Within r²SCAN, KFeMo2O8 (P-3m1) is found to have a highest spin moment of any atom of 4.180 μ_B. MnCdTe₂ (R3m) was studied in r²SCAN (remark: not the ground state), where its highest spin moment of any atom equals 4.436 μ_B. rutile nickel(II) fluoride (P4₂/mnm) was studied in GGA-PBE, where its highest spin moment of any atom equals 1.615 μ_B. As measured, NiF2 (P42/mnm) has an ordered moment of 2 μB (tetragonal, for Ni, 23 K). MnBr₂ (manganese bromide) (C2/m) (ε_biax = -0.8% in the (001) plane) was studied in r2SCAN+rVV10, where its highest spin moment of any atom equals 4.486 μ_B, its strain energy equals 0.780 meV/atom and its average in-plane stress (tensile positive) equals -0.598 GPa. When unstrained MnBr2 (CdI2 type, P-3m1) is measured, the ordered moment is 5 μB (for Mn). Gd₂O₃ (gadolinia) (P3̄m1) (cell parameters taken from Y₂O₃) was studied in GGA-PBEsol, where its highest spin moment of any atom equals 6.774 μ_B. FeCl₂ (ferrous chloride) (C2/m) was studied in rSCAN (remark: not the ground state), where its highest spin moment of any atom equals 3.576 μ_B. Experiment gives FeCl2 (hexagonal, R-3m) an ordered moment of 4.4 μB (for Fe, neutron diffraction). Al₂GaEu₂Ge₄ (Cmce) was studied in PBE+U, where its highest spin moment of any atom equals 6.710 μ_B. Ti6Fe7Cd16 (Fm-3m) was studied in GGA-PBE, where its highest spin moment of any atom equals 2.650 μ_B.